Simulation summary

At the MACE-MPA-0 (machine-learned potential) level, V3NiGe2Si2 (Pmm2) shows a bulk modulus of 137 GPa.
According to PET-OMat-S (machine-learned potential), Ti3MoSi2 (P-3m1) has a bulk modulus of 160 GPa.
At the DFT-PBEsol level, HfNi3 (Pmmn) (lattice fixed to that of NbNi3) shows a bulk modulus of 249 GPa.
At the PET-OMat-S (machine-learned potential) level, Co3Se2 (Cmcm) shows a bulk modulus of 128 GPa.
At the r²SCAN+D3(BJ) level, xenon (P63/mmc) shows a bulk modulus of 3 GPa. Measurements on Xe (P63/mmc) find a bulk modulus of 4.3 GPa (hcp).
At the DFT-r2SCAN level, δ-Ni2Al3 shows a bulk modulus of 146 GPa.
At the PET-OMat-S (machine-learned potential) level, In3Al5As3Sb5 (R3m) shows a bulk modulus of 48 GPa.
At the PET-MAD-S 1.6 (machine-learned potential) level, Pd4Cu5 (C2/m) shows a bulk modulus of 148 GPa.
At the PET-OMat-S (machine-learned potential) level, RuCu8 (I4/mmm) shows a bulk modulus of 154 GPa.
According to DFT-PBEsol, L12 VRh3 has a bulk modulus of 288 GPa.
According to DFT (LDA), Hf3Mn2Ag (P4/mmm) has a bulk modulus of 161 GPa.
According to DFT-r2SCAN, BeHg2Se2Te (P3m1) has a bulk modulus of 52 GPa.